Al1 Ga3 P4 in P-43m
functional: PBE+D3(BJ)
volume: 20.5 Å³/atom

Hf3TaSe7Te in P3m1, neutral Ta interstitial, 36-atom cell, from the pure elements
functional: rVV10
formation energy: 1.70 eV

SnGeSi4O12 in C2
functional: rigid-ion Morse (force field)
shear modulus (Hill average): 23.53 GPa
Young's modulus (Hill average): 55.95 GPa
highest zone-centre vibration of the computed cell: 1039 cm⁻¹
energy of mixing from SnSi2O6 and GeSi2O6 in the C2 structure: 6.655 meV/atom
Poisson's ratio (Hill average): 0.189
longitudinal speed of sound in a polycrystal: 4.376 km/s

As1 I1 Nb1 in Cm
functional: r²SCAN
remark: doubtful: it includes the strain energy of another functional's geometry
formation energy: -0.34 eV/atom

(11-20)-oriented Mo1 Ru1 surface in P-6m2, 8.3 Å film
functional: PBE
mean distance to the nearest neighbour: 2.594 Å
distance between the film's outermost nuclei: 6.661 Å
shortest distance between two atoms: 2.556 Å

Ag1 Bi1 Cl2 O1 in Cmcm, nanosheet, 1 layer
functional: rev-vdW-DF2
cleavage energy: 0.91 J/m2

(001)-oriented Hf2 Mg1 O5 surface in Cmcm, 5.2 Å film
functional: rSCAN
ionization potential: 5.76 eV

Ni8Ag2Cu2SnSb3 in I4/mmm
functional: LDA
formation energy: -0.01 eV/atom

Si2CGe in R3m, (11-20) surface, 8.4 Å film
functional: PBEsol
remark: doubtful: the cells may differ in a second way, such as a distortion that only some of them made, so their differences needn't come from the stated change
mean distance to the nearest neighbour: 2.009 Å

GeSi3O8 in P2/m
functional: PBE
lattice constant a: 4.295 Å
lattice constant b: 2.745 Å
lattice constant c: 8.616 Å

(001)-oriented rock salt TiN surface, 10.5 Å film
functional: PBEsol
work function: 2.95 eV
experiment: TiN (Fm-3m): work function 3.74 eV (approximate value)

IrCo5 in Cmmm, (010) surface, 10.5 Å film
functional: PBEsol
magnetic moment: 1.42 μB/atom